| compound | system | theory | result |
|---|---|---|---|
| N4 Si3 | knocked-on nitrogen atom, β-Si$_3$N$_4$ structure, PKA off the threefold axes with 3 Si neighbors, 182-atom supercell, 0 K, recoil direction [-0.17 0.03 0.14 1], 56° from the direction to a bonded neighbor, impact parameter 1.4 Å with the Si atom 1.0 Å ahead, single trajectory, PKA energy 20.6 eV | r²SCAN molecular dynamics | number of vacant N sites left 1; number of vacant Si sites left 0.00; number of atoms left out of place (interstitial, shifted or on another element's site) 2; number of atoms that took a like atom's site 0.00; final distance of the struck atom from its site 4.1 Å |
| N2 O1 Si2 | knocked-on oxygen atom, sinoite phase, lattice parameters c < b < a, knock-on atom bound to 2 Si, supercell of 200 atoms at 0 K, launched with 10.9 eV in the [0.34 -0.12 -1] direction, 70° from head-on toward a bonded neighbour, N atom 3.4 Å ahead and 0.9 Å off the launch line, single run | r²SCAN molecular dynamics | number of vacant N sites left 0.00; number of vacant O sites left 1; number of vacant Si sites left 0.00; number of atoms left out of place (interstitial, shifted or on another element's site) 1; number of atoms that took a like atom's site 0.00; final distance of the struck atom from its site 2.2 Å |